Computed values

formula	space group	case	method	formation enthalpy [eV atom⁻¹]
LaBrClI	Pm	1/1 superlattice	MACE-MPA-0 (machine-learned potential)	-2.16